Relaxed structures from a DFT study of Ta on Al's site in Al7BN8 (Cm)

They can include metastable forms and reference structures, such as a clean host or a free molecule. Learned potentials proposed many of the starting structures, and made any amorphous part.

A periodic cell (Al104B15N120Ta, charge -4), relaxed in r2SCAN with forces of up to 0.25 eV/Å left:
240
Lattice="9.7746 -9.1373 5.2844 -9.7746 -9.1373 -5.2844 4.8652 -9.1373 -10.5552" pbc="T T T"
N -1.839 -19.817 -13.162
Al -4.832 -16.713 -13.171
Al -0.067 -13.777 -13.175
Al 0.043 -22.844 -13.14
Al 0.043 -19.772 -13.135
Al 0.03 -16.707 -13.067
B -2.611 -18.311 -13.013
N -1.779 -17.119 -12.691
Al -2.4 -15.196 -12.444
N 0.811 -21.324 -12.297
N 0.865 -15.21 -12.256
N 0.645 -18.286 -12.223
N -4.285 -15.215 -12.248
N 2.98 -21.317 -10.701
N 3.003 -15.225 -10.674
N 3.114 -24.356 -10.569
Al -4.902 -15.219 -10.555
N -1.784 -15.195 -10.578
Al -0.041 -12.182 -10.583
N 3.103 -12.196 -10.566
N -1.935 -12.124 -10.625
Al 0.116 -21.313 -10.54
Al -0.056 -18.268 -10.484
N 3.141 -18.27 -10.535
Al 0.083 -15.219 -10.544
N -1.788 -18.289 -9.997
N 5.386 -25.915 -9.667
Al 2.504 -22.873 -9.662
Al 2.496 -19.771 -9.66
Al 2.489 -16.773 -9.661
Al -2.412 -13.718 -9.677
Al 2.469 -13.678 -9.668
N 0.598 -10.683 -9.659
Al 2.478 -10.697 -9.682
N 5.424 -10.661 -9.681
N 5.441 -22.809 -9.639
N 0.647 -19.804 -9.629
N 5.482 -19.821 -9.636
N -4.29 -16.711 -9.639
Al -2.395 -16.664 -9.597
N 0.639 -16.733 -9.633
N 5.497 -16.731 -9.64
N -4.297 -13.709 -9.634
N 0.593 -13.667 -9.645
N 5.483 -13.733 -9.647
Al 4.956 -22.851 -7.856
Al 0.043 -19.821 -7.878
Al 4.941 -19.772 -7.857
Al 9.808 -19.828 -7.865
Al 4.943 -16.754 -7.866
Al 0.033 -16.724 -7.885
Al 9.827 -16.742 -7.866
Al -4.827 -13.682 -7.861
Al 0.044 -13.707 -7.876
Al 4.941 -13.694 -7.873
N -6.762 -10.809 -7.876
Al -4.851 -10.658 -7.868
Al 4.904 -10.686 -7.897
Al 0.074 -10.642 -7.879
N 3.017 -22.967 -7.811
N 7.904 -19.842 -7.798
N 3.026 -19.662 -7.811
N 3.031 -16.872 -7.816
N 7.913 -16.609 -7.802
N -1.868 -13.799 -7.806
N 7.901 -13.848 -7.796
N 3.023 -13.58 -7.83
N 2.995 -10.801 -7.83
N -1.841 -10.517 -7.801
N 3.001 -7.471 -7.8
N 7.849 -22.498 -7.675
N -1.879 -16.521 -7.725
N 5.623 -9.172 -7.088
N -4.033 -9.135 -7.055
N 10.389 -21.351 -7.018
N 0.653 -21.326 -7.002
Al 2.492 -21.324 -7.005
N 5.653 -21.277 -6.997
B 7.316 -21.272 -6.975
N 0.789 -18.271 -7.042
B 2.434 -18.279 -7.027
N 5.527 -18.254 -6.994
N 10.566 -18.28 -7.029
Al 7.37 -18.242 -6.98
N -4.09 -15.214 -7.013
B -2.439 -15.22 -6.985
N 0.64 -15.216 -7.007
Al 2.478 -15.222 -7.017
N 5.694 -15.224 -7.024
B 7.337 -15.216 -7.016
N 10.415 -15.228 -7.008
B -7.33 -12.178 -7.013
N -4.248 -12.163 -6.996
Al -2.404 -12.162 -6.993
N 0.804 -12.178 -7.033
B 2.437 -12.169 -7.026
N 5.518 -12.188 -7.006
Al 7.366 -12.19 -6.975
B -2.425 -9.136 -7.023
N 0.668 -9.138 -7.002
Al 2.519 -9.135 -6.988
N -6.55 -9.229 -5.464
N 2.958 -18.276 -5.437
N 12.723 -18.284 -5.431
N -1.928 -15.203 -5.372
N 7.868 -15.228 -5.402
N -6.824 -12.176 -5.446
N 2.971 -12.175 -5.441
N -1.895 -9.137 -5.407
N 2.963 -6.093 -5.397
N 3.112 -21.326 -5.275
Al 4.99 -21.304 -5.255
Al 0.094 -18.276 -5.288
Al 4.862 -18.262 -5.282
N 8.01 -18.253 -5.251
Al 9.891 -18.271 -5.266
Al -0.03 -15.217 -5.294
N 3.123 -15.222 -5.301
Al 5.001 -15.225 -5.266
Al 9.77 -15.228 -5.283
Al -4.934 -12.154 -5.28
N -1.752 -12.173 -5.269
Al 0.122 -12.174 -5.276
Al 4.874 -12.189 -5.285
Al -4.736 -9.179 -5.305
Al 0 -9.136 -5.288
N 3.168 -9.145 -5.263
Al 5.097 -9.146 -5.285
Al 0.121 -6.105 -5.261
N 8.007 -12.192 -5.235
N -1.758 -6.114 -5.245
N 0.589 -19.82 -4.388
Al 2.469 -19.835 -4.404
N 5.476 -19.751 -4.357
Al -2.406 -16.784 -4.388
N 5.494 -16.767 -4.366
Al 7.374 -16.768 -4.363
N 0.584 -16.727 -4.399
Al 2.467 -16.717 -4.428
N 10.393 -16.727 -4.369
Al 12.295 -16.714 -4.381
N -4.299 -13.667 -4.368
Al -2.415 -13.65 -4.371
N 0.603 -13.722 -4.389
Al 2.484 -13.72 -4.418
N 5.5 -13.689 -4.364
Al 7.378 -13.687 -4.355
N 10.384 -13.734 -4.363
N -4.243 -10.694 -4.357
Al -2.384 -10.686 -4.368
N 0.625 -10.634 -4.369
Al 2.515 -10.63 -4.37
Al -7.327 -10.491 -4.382
N -4.314 -7.651 -4.356
Al 2.518 -7.656 -4.376
Al -2.429 -7.602 -4.361
N 0.631 -7.649 -4.365
N 0.608 -4.552 -4.371
Al 2.489 -4.543 -4.378
Al 7.361 -19.736 -4.347
N 5.479 -10.715 -4.343
Al 7.37 -10.74 -4.245
Ta -7.014 -7.55 -4.096
Al 0.052 -16.761 -2.609
Al 9.858 -16.763 -2.589
Al 4.939 -16.734 -2.578
N 3.024 -16.642 -2.634
N 3.042 -13.787 -2.63
Al 0.068 -13.694 -2.603
Al 4.947 -13.731 -2.576
Al 9.841 -13.701 -2.584
Al 0.086 -10.677 -2.587
Al 4.945 -10.668 -2.569
Al 0.072 -7.615 -2.593
Al 4.958 -7.624 -2.585
Al 0.076 -4.591 -2.593
N -1.866 -16.883 -2.549
N 7.942 -16.876 -2.527
N -1.852 -13.57 -2.542
N 7.928 -13.616 -2.511
N -1.829 -10.781 -2.53
N 3.03 -10.547 -2.507
N 3.042 -7.747 -2.522
N -1.84 -7.506 -2.528
N -1.823 -4.705 -2.522
N 3.033 -4.458 -2.538
N 7.904 -10.889 -2.416
N 0.638 -18.278 -1.758
Al 2.482 -18.27 -1.788
N 0.782 -15.231 -1.798
B 2.468 -15.246 -1.807
Al 7.391 -9.134 -1.757
N 0.807 -3.053 -1.767
Al -2.379 -15.224 -1.728
N 5.543 -15.24 -1.698
Al 7.376 -15.245 -1.69
N 10.58 -15.231 -1.735
B 12.218 -15.235 -1.727
B -2.427 -12.183 -1.723
N 0.663 -12.191 -1.73
Al 2.508 -12.233 -1.677
N 5.692 -12.201 -1.716
B 7.342 -12.189 -1.673
B 2.46 -9.159 -1.718
Al -2.394 -9.144 -1.697
N 0.829 -9.142 -1.743
N 5.546 -9.142 -1.73
B -2.424 -6.078 -1.705
N 0.667 -6.104 -1.728
Al 2.507 -6.097 -1.715
Al -2.417 -3.069 -1.733
N 2.996 -15.197 -0.417
N 7.873 -12.211 -0.086
N 2.979 -9.158 -0.125
Al 0.001 -18.27 -0.02
Al 0.167 -15.227 0.009
Al 0.019 -12.193 -0.005
Al 4.972 -12.215 0.037
Al 9.759 -12.194 -0.006
Al 4.878 -9.151 -0.013
Al 0.145 -9.143 0.016
N 7.995 -9.14 0.002
Al 0.018 -6.096 -0.006
N 3.125 -6.09 0.021
Al 5 -6.082 0.021
Al 0.121 -3.06 -0.011
Al 4.819 -15.213 0.061
N 3.108 -12.27 0.065
Al 7.378 -13.754 0.933
N 5.533 -13.72 0.924
Al 2.501 -10.751 0.923
N 5.487 -10.644 0.908
Al 7.365 -10.642 0.896
Al 2.509 -7.593 0.908
N 5.485 -7.642 0.906
Al 2.498 -4.571 0.898
Al 2.492 -13.944 1.042
Al 9.828 -10.656 2.68
N 7.911 -10.547 2.74
B 7.33 -9.146 3.55

A periodic cell (Al41B6N48Ta, charge -1, atomic moments summing to 0.5 μB), relaxed in r2SCAN with forces of up to 0.24 eV/Å left:
96
Lattice="9.7657 0 0.0055 4.8829 -9.1373 0.0027 -0.0177 0 -10.5579" pbc="T T T"
Al 9.719 -6.057 -10.534
N 12.876 -6.085 -10.527
N 8.002 -3.065 -10.52
Al 9.868 -3.053 -10.546
Al 4.886 -3.043 -10.549
Al 2.47 -1.492 -9.708
N 10.354 -1.495 -9.667
N 5.452 -7.589 -9.643
N 10.321 -7.602 -9.625
Al 12.23 -7.572 -9.635
Al 2.481 -4.595 -9.632
Al 7.411 -4.609 -9.583
N 10.37 -4.575 -9.625
N 5.498 -4.536 -9.634
Al 7.376 -1.568 -9.638
N 5.505 -1.546 -9.627
Ta 7.476 -7.589 -9.527
Al 4.974 -4.566 -7.855
Al 9.78 -4.572 -7.857
Al 9.782 -1.57 -7.888
N 3.011 -1.463 -7.877
Al 4.902 -7.592 -7.849
Al 9.825 -7.592 -7.801
N 12.775 -7.475 -7.793
N 3.046 -4.696 -7.795
N 7.895 -1.595 -7.803
Al 4.944 -1.486 -7.847
N 7.886 -4.268 -7.727
N 7.924 -7.966 -7.585
B 2.289 -0.109 -7.506
Al 7.45 -6.064 -7.107
N 0.791 -0.044 -7.096
Al 12.249 -9.119 -6.957
N 5.572 -6.1 -7.024
N 10.607 -6.067 -6.995
B 12.229 -6.065 -6.988
Al 2.487 -3.06 -6.979
N 5.679 -3.012 -7.009
B 7.339 -2.994 -6.988
N 10.416 -3.049 -7.004
N 10.406 -9.125 -6.944
N 12.785 -6.076 -5.409
N 7.88 -3 -5.395
N 12.956 -9.122 -5.256
Al 4.921 -6.078 -5.3
N 8.033 -6.075 -5.314
N 3.14 -3.037 -5.254
Al 5.019 -3.017 -5.256
Al 9.772 -3.041 -5.279
Al 0.212 -0.009 -5.277
Al 9.756 -9.129 -5.186
Al 9.905 -6.082 -5.249
N 3.092 -0.02 -4.913
N 5.515 -7.573 -4.381
Al 7.41 -7.556 -4.351
Al 12.308 -7.629 -4.372
N 5.513 -4.576 -4.384
Al 7.396 -4.572 -4.426
Al 2.516 -4.536 -4.372
N 10.405 -4.535 -4.359
Al 7.423 -1.472 -4.355
N 10.447 -7.599 -4.345
Al 2.514 -1.58 -4.281
N 10.39 -1.56 -4.343
N 5.562 -1.51 -4.336
Al 4.978 -7.611 -2.604
Al 9.847 -7.574 -2.59
N 7.934 -4.643 -2.6
Al 9.846 -4.571 -2.588
Al 4.971 -4.54 -2.606
Al 4.968 -1.538 -2.585
Al 9.861 -1.506 -2.569
N 12.833 -7.737 -2.516
N 7.927 -7.411 -2.522
N 3.058 -4.456 -2.528
N 3.047 -1.718 -2.454
N 7.951 -1.377 -2.498
Al 7.423 -9.116 -1.78
N 10.617 -9.124 -1.767
B 12.247 -9.13 -1.75
N 5.689 -6.069 -1.776
B 7.357 -6.063 -1.793
N 5.576 -9.117 -1.718
N 10.435 -6.076 -1.695
Al 12.274 -6.088 -1.704
Al 7.401 -3.051 -1.701
B 2.481 -3.045 -1.701
N 5.559 -3.042 -1.71
N 10.596 -3.047 -1.728
N 7.845 -6 -0.324
N 12.742 -9.124 -0.11
N 2.997 -3.067 -0.116
N 3.252 -0.042 -0.063
Al 14.641 -9.128 -0.007
Al 5.008 -6.04 -0.015
Al 5.108 -0.023 -0.016

A periodic cell (Al104B15N120Ta, charge -1, atomic moments summing to 0.5 μB), relaxed in r2SCAN with forces of up to 0.14 eV/Å left:
240
Lattice="9.7746 -9.1373 5.2844 -9.7746 -9.1373 -5.2844 4.8652 -9.1373 -10.5552" pbc="T T T"
N -1.887 -19.746 -13.16
Al 0.049 -22.845 -13.14
Al 0.047 -19.778 -13.128
Al -4.88 -16.73 -13.125
Al 0.047 -16.748 -13.082
Al 0.001 -13.702 -13.137
N -1.857 -17.095 -12.867
B -2.611 -18.379 -12.8
Al -2.342 -15.202 -12.367
N 0.801 -21.317 -12.292
N -4.217 -15.237 -12.298
N 0.812 -15.214 -12.278
N 0.62 -18.283 -12.225
N 2.986 -21.324 -10.687
N 2.98 -15.22 -10.685
N 3.118 -24.357 -10.55
Al -4.873 -15.223 -10.575
N -1.767 -15.217 -10.568
Al -0.03 -12.17 -10.567
N -1.923 -12.139 -10.646
Al 0.115 -21.313 -10.53
Al -0.042 -18.279 -10.464
N 3.133 -18.272 -10.533
Al 0.105 -15.223 -10.528
N 3.112 -12.179 -10.55
N -1.818 -18.29 -10.144
Al 2.492 -16.775 -9.651
Al -2.396 -13.723 -9.668
Al 2.473 -13.671 -9.66
Al 2.466 -10.688 -9.668
N 5.463 -10.639 -9.673
N 5.447 -25.868 -9.641
Al 2.487 -22.867 -9.649
N 5.504 -22.818 -9.638
N 0.647 -19.804 -9.617
Al 2.502 -19.772 -9.647
N 5.487 -19.819 -9.635
N -4.282 -16.713 -9.649
Al -2.386 -16.688 -9.584
N 0.637 -16.743 -9.624
N 5.488 -16.722 -9.641
N -4.281 -13.719 -9.649
N 0.597 -13.664 -9.645
N 5.483 -13.725 -9.648
N 0.595 -10.67 -9.65
Al 4.97 -22.845 -7.861
Al 0.057 -19.823 -7.859
Al 4.949 -19.774 -7.856
Al 9.82 -19.801 -7.86
Al 4.945 -16.757 -7.864
Al 0.05 -16.726 -7.867
Al 9.827 -16.733 -7.863
Al -4.815 -13.689 -7.87
Al 0.053 -13.707 -7.869
Al 4.94 -13.699 -7.87
Al -4.827 -10.665 -7.876
Al 4.891 -10.711 -7.897
Al 0.065 -10.638 -7.87
N 3.038 -22.967 -7.805
N 7.913 -19.863 -7.798
N 3.036 -19.667 -7.802
N 3.034 -16.873 -7.809
N 7.912 -16.607 -7.804
N -1.858 -13.807 -7.809
N 7.907 -13.829 -7.802
N 3.024 -13.578 -7.821
N -6.744 -10.785 -7.831
N 2.999 -10.791 -7.825
N -1.85 -10.513 -7.802
N 3.007 -7.485 -7.809
N 7.884 -22.548 -7.705
N -1.867 -16.546 -7.731
N 5.655 -9.186 -7.093
N -4.049 -9.13 -7.053
N 0.657 -21.329 -6.986
Al 2.497 -21.318 -6.988
N 5.68 -21.293 -7.006
B 7.335 -21.281 -6.981
N 10.411 -21.316 -6.999
N 0.803 -18.272 -7.029
B 2.443 -18.277 -7.016
N 5.534 -18.259 -6.996
N 10.579 -18.265 -7.017
Al 7.373 -18.247 -6.983
N -4.081 -15.217 -7.019
B -2.432 -15.229 -6.988
N 0.647 -15.215 -7
Al 2.484 -15.226 -7.007
N 5.697 -15.224 -7.025
B 7.331 -15.221 -7.01
N 10.416 -15.223 -6.999
B -7.322 -12.193 -7.023
N -4.235 -12.169 -7.004
Al -2.392 -12.168 -6.994
N 0.806 -12.174 -7.029
B 2.433 -12.178 -7.016
N 5.518 -12.188 -7.005
Al 7.358 -12.195 -6.97
B -2.428 -9.129 -7.028
N 0.65 -9.131 -6.994
Al 2.493 -9.141 -6.983
N 2.969 -18.275 -5.423
N 12.735 -18.262 -5.401
N -1.921 -15.207 -5.378
N 7.86 -15.221 -5.405
N -6.798 -12.187 -5.438
N 2.968 -12.173 -5.433
N -1.925 -9.128 -5.396
N 2.988 -6.088 -5.415
N 3.127 -21.319 -5.26
Al 5.005 -21.308 -5.259
Al 0.109 -18.275 -5.276
Al 4.869 -18.263 -5.285
N 8.009 -18.254 -5.255
Al 9.881 -18.262 -5.262
Al -0.024 -15.218 -5.29
N 3.127 -15.221 -5.288
Al 5.004 -15.223 -5.269
Al 9.757 -15.22 -5.28
Al -4.897 -12.176 -5.288
N -1.756 -12.172 -5.266
Al 0.121 -12.17 -5.272
Al 4.87 -12.187 -5.282
N -6.536 -9.181 -5.348
Al -4.676 -9.166 -5.295
Al 5.091 -9.151 -5.266
Al -0.017 -9.129 -5.279
N 3.172 -9.139 -5.273
Al 0.115 -6.095 -5.257
N 8.009 -12.181 -5.245
N 0.603 -19.817 -4.367
Al 2.484 -19.827 -4.388
N 5.485 -19.756 -4.361
Al 7.368 -19.741 -4.359
Al -2.4 -16.779 -4.381
N 5.496 -16.766 -4.369
Al 7.374 -16.767 -4.368
N 0.598 -16.725 -4.385
Al 2.478 -16.718 -4.419
N 10.373 -16.718 -4.36
Al 12.249 -16.707 -4.373
N -4.287 -13.672 -4.365
Al -2.404 -13.658 -4.371
N 0.602 -13.719 -4.385
Al 2.481 -13.723 -4.414
N 5.496 -13.684 -4.365
Al 7.376 -13.677 -4.36
N 10.379 -13.732 -4.354
N -4.258 -10.695 -4.351
Al -2.382 -10.693 -4.358
Al -7.297 -10.629 -4.433
N 0.615 -10.626 -4.366
Al 2.507 -10.62 -4.375
Al 2.515 -7.65 -4.382
Al -2.421 -7.581 -4.356
N 0.622 -7.64 -4.364
N 0.613 -4.55 -4.364
Al 2.496 -4.54 -4.378
N 5.485 -10.713 -4.347
Al 7.379 -10.725 -4.255
Ta -7.184 -7.587 -4.252
N -4.333 -7.611 -4.349
Al 0.059 -16.758 -2.609
Al 9.844 -16.755 -2.578
Al 4.948 -16.729 -2.595
N 3.03 -16.634 -2.601
N 3.032 -13.804 -2.605
Al 0.061 -13.677 -2.611
Al 4.948 -13.717 -2.587
Al 9.836 -13.695 -2.575
Al 0.08 -10.669 -2.582
Al 4.947 -10.657 -2.574
Al 0.07 -7.607 -2.587
Al 4.958 -7.621 -2.589
Al 0.069 -4.585 -2.591
N -1.855 -16.876 -2.535
N 7.927 -16.87 -2.521
N -1.855 -13.566 -2.532
N 7.922 -13.603 -2.512
N -1.841 -10.779 -2.52
N 3.031 -10.538 -2.518
N 3.041 -7.741 -2.53
N -1.858 -7.496 -2.524
N -1.846 -4.697 -2.522
N 3.037 -4.444 -2.533
N 7.913 -10.865 -2.425
Al 2.508 -18.261 -1.764
N 0.787 -15.22 -1.797
B 2.449 -15.213 -1.828
N 0.818 -3.047 -1.757
N 0.665 -18.26 -1.722
Al -2.384 -15.22 -1.72
N 5.53 -15.231 -1.704
Al 7.372 -15.231 -1.694
N 10.587 -15.224 -1.728
B 12.218 -15.217 -1.713
B -2.425 -12.18 -1.72
N 0.662 -12.184 -1.726
Al 2.504 -12.204 -1.697
N 5.694 -12.193 -1.723
B 7.343 -12.178 -1.684
Al -2.4 -9.142 -1.689
N 0.824 -9.135 -1.742
B 2.455 -9.144 -1.723
N 5.546 -9.137 -1.729
Al 7.39 -9.134 -1.726
B -2.429 -6.081 -1.712
N 0.66 -6.094 -1.727
Al 2.503 -6.095 -1.715
Al -2.395 -3.045 -1.719
N 2.946 -15.187 -0.37
N 7.863 -12.202 -0.082
N 2.983 -9.143 -0.128
Al 0.127 -15.178 -0.027
Al 4.838 -15.209 0.019
N 8.005 -15.237 0.037
Al 0.025 -12.185 0
N 3.126 -12.221 0.041
Al 4.997 -12.186 0.027
Al 9.76 -12.189 0.009
Al 0.14 -9.137 0.018
Al 4.883 -9.139 -0.01
N 8.01 -9.135 0.019
Al 0.006 -6.091 -0.008
N 3.132 -6.088 0.016
Al 5.009 -6.085 0.016
Al 0.119 -3.054 -0.006
N 5.488 -13.725 0.929
Al 7.365 -13.744 0.928
Al 2.505 -10.711 0.917
N 5.497 -10.632 0.916
Al 7.377 -10.629 0.91
Al 2.503 -7.585 0.904
N 5.492 -7.636 0.913
Al 2.498 -4.595 0.905
Al 2.554 -13.777 0.981
Al 9.845 -10.643 2.695
N 7.929 -10.527 2.757
B 7.339 -9.127 3.548
Al 9.758 -9.134 5.268

A periodic cell (Al41B6N48Ta, charge -2, atomic moments summing to 1.2 μB), relaxed in r2SCAN with forces of up to 0.36 eV/Å left:
96
Lattice="9.7657 0 0.0055 4.8829 -9.1373 0.0027 -0.0177 0 -10.5579" pbc="T T T"
Al 5.003 -6.072 -10.549
N 12.875 -6.095 -10.527
Al 9.737 -6.046 -10.525
N 7.994 -3.081 -10.51
Al 9.862 -3.058 -10.543
Al 4.883 -3.047 -10.549
N 5.441 -7.619 -9.652
Al 2.467 -1.492 -9.726
N 10.352 -1.503 -9.671
N 10.317 -7.619 -9.633
Al 12.233 -7.586 -9.637
Al 7.398 -4.651 -9.559
Al 2.494 -4.598 -9.633
N 10.393 -4.566 -9.626
N 5.48 -4.537 -9.636
Al 7.374 -1.573 -9.641
N 5.503 -1.55 -9.627
Ta 7.579 -7.528 -9.48
Al 4.924 -7.576 -7.877
Al 4.974 -4.562 -7.853
Al 9.751 -4.598 -7.872
Al 9.783 -1.567 -7.893
N 3.005 -1.464 -7.887
Al 9.814 -7.566 -7.796
N 12.78 -7.467 -7.791
N 3.05 -4.693 -7.793
N 7.894 -1.578 -7.804
Al 4.937 -1.472 -7.849
N 7.869 -4.231 -7.713
N 7.954 -7.98 -7.528
B 2.292 -0.092 -7.52
Al 7.433 -6.048 -7.139
N 0.788 -0.039 -7.101
Al 12.252 -9.104 -6.958
N 5.553 -6.086 -7.002
N 10.626 -6.061 -6.985
B 12.232 -6.063 -6.988
Al 2.478 -3.059 -6.99
N 10.406 -3.058 -7.014
N 5.669 -2.997 -7.007
B 7.333 -2.973 -6.989
N 10.412 -9.116 -6.943
N 12.785 -6.074 -5.395
N 7.876 -2.988 -5.39
N 12.956 -9.117 -5.252
Al 4.916 -6.074 -5.291
N 8.029 -6.065 -5.324
Al 9.902 -6.078 -5.253
N 3.133 -3.038 -5.261
Al 5.013 -3.013 -5.257
Al 9.768 -3.042 -5.29
Al 0.213 -0.002 -5.285
Al 9.755 -9.124 -5.188
N 3.101 -0.02 -4.875
N 5.516 -7.571 -4.378
Al 12.307 -7.626 -4.367
Al 7.412 -7.546 -4.353
N 5.511 -4.569 -4.378
Al 7.395 -4.567 -4.431
Al 2.515 -4.536 -4.372
N 10.404 -4.531 -4.361
N 10.385 -1.56 -4.353
Al 7.42 -1.468 -4.352
N 10.446 -7.594 -4.343
Al 2.509 -1.584 -4.283
N 5.56 -1.508 -4.336
Al 4.98 -7.612 -2.599
Al 9.845 -7.577 -2.586
N 7.936 -4.635 -2.61
Al 9.844 -4.574 -2.588
Al 4.975 -4.547 -2.597
Al 4.959 -1.54 -2.586
Al 9.856 -1.513 -2.575
N 12.834 -7.739 -2.515
N 7.927 -7.408 -2.525
N 3.062 -4.465 -2.532
N 3.041 -1.738 -2.469
N 7.947 -1.384 -2.497
Al 7.414 -9.122 -1.78
N 10.613 -9.129 -1.764
N 5.695 -6.073 -1.766
B 7.371 -6.074 -1.783
N 5.568 -9.127 -1.736
N 10.443 -6.078 -1.699
Al 12.28 -6.093 -1.702
Al 7.401 -3.058 -1.694
N 10.592 -3.051 -1.73
B 2.482 -3.047 -1.702
N 5.559 -3.042 -1.711
B 7.363 -0.002 -1.739
N 7.889 -5.99 -0.342
N 2.999 -3.076 -0.125
N 3.221 -0.084 -0.101
N 7.865 -0.001 -0.122
Al 4.894 -9.123 -0.015
Al 5.064 -0.036 -0.019

A periodic cell (Al41B6N48Ta, charge -2), relaxed in HSE06 with forces of up to 0.21 eV/Å left:
96
Lattice="9.7657 0 0.0055 4.8829 -9.1373 0.0027 -0.0177 0 -10.5579" pbc="T T T"
Al 9.69 -6.068 -10.536
N 12.876 -6.08 -10.523
N 7.992 -3.086 -10.519
Al 9.861 -3.065 -10.547
Al 4.865 -3.029 -10.545
N 5.452 -7.585 -9.65
N 10.315 -1.512 -9.677
Al 2.442 -1.404 -9.665
N 10.314 -7.603 -9.616
Al 12.225 -7.565 -9.634
Al 2.48 -4.578 -9.633
Al 7.404 -4.647 -9.58
N 10.366 -4.587 -9.628
N 5.485 -4.529 -9.635
Al 7.386 -1.581 -9.639
N 5.52 -1.542 -9.632
Ta 7.479 -7.636 -9.471
Al 4.901 -7.608 -7.856
Al 4.975 -4.572 -7.855
Al 9.778 -4.568 -7.859
Al 9.784 -1.563 -7.887
N 3.046 -1.513 -7.886
Al 4.943 -1.497 -7.851
Al 9.837 -7.609 -7.783
N 12.765 -7.467 -7.791
N 3.042 -4.712 -7.788
N 7.893 -1.605 -7.799
N 7.886 -4.258 -7.717
B 2.256 -0.064 -7.736
N 7.967 -7.967 -7.538
Al 7.459 -6.074 -7.124
N 0.765 -0.041 -7.103
Al 12.261 -9.126 -6.952
N 5.575 -6.108 -7.029
N 10.609 -6.067 -6.996
B 12.229 -6.065 -6.997
Al 2.498 -3.054 -6.983
N 10.422 -3.051 -7.005
N 5.69 -3.021 -7.007
B 7.343 -2.993 -6.99
N 5.538 -0.005 -6.935
N 12.786 -6.078 -5.414
N 7.884 -2.994 -5.397
Al 4.923 -6.08 -5.307
N 8.03 -6.064 -5.317
Al 9.904 -6.08 -5.253
Al 5.021 -3.018 -5.26
Al 9.775 -3.04 -5.284
Al 0.228 -0.01 -5.29
Al 9.757 -9.132 -5.179
N 12.962 -9.122 -5.249
N 3.14 -3.041 -5.248
N 3.119 -0.016 -4.803
N 5.512 -7.573 -4.381
Al 12.315 -7.628 -4.372
N 5.511 -4.577 -4.385
Al 7.396 -4.565 -4.429
Al 2.52 -4.541 -4.37
N 10.407 -4.536 -4.361
N 10.454 -7.593 -4.346
Al 7.407 -7.538 -4.346
Al 2.511 -1.592 -4.266
N 10.387 -1.562 -4.34
N 5.569 -1.518 -4.332
Al 7.429 -1.471 -4.349
Al 4.98 -7.612 -2.603
Al 9.841 -7.574 -2.594
N 7.937 -4.623 -2.61
Al 9.846 -4.57 -2.588
Al 4.967 -4.539 -2.605
Al 4.96 -1.535 -2.585
Al 9.863 -1.507 -2.562
N 12.833 -7.74 -2.511
N 7.922 -7.382 -2.525
N 3.056 -4.461 -2.526
N 7.951 -1.368 -2.488
N 3.039 -1.735 -2.442
Al 7.433 -9.105 -1.797
N 10.628 -9.122 -1.773
N 5.688 -6.068 -1.782
B 7.354 -6.069 -1.784
N 5.582 -9.116 -1.718
B 12.249 -9.129 -1.746
N 10.432 -6.079 -1.693
Al 12.274 -6.088 -1.698
Al 7.396 -3.05 -1.696
B 2.478 -3.031 -1.676
N 5.553 -3.039 -1.708
N 10.596 -3.05 -1.727
N 7.822 -6.008 -0.342
N 12.739 -9.12 -0.118
N 2.976 -3.042 -0.116
N 3.272 -0.02 -0.1
Al 4.877 -9.126 -0.006
Al 5.02 -6.039 -0.016
Al 5.116 -0.021 -0.02
